Computed values

orthorhombic Y4HfZrO10 in Amm2, Sc(Y) center (site 1 of 2), 1-in-8 replacement
functional: DFT-PBE
energy of substitution: 0.32 eV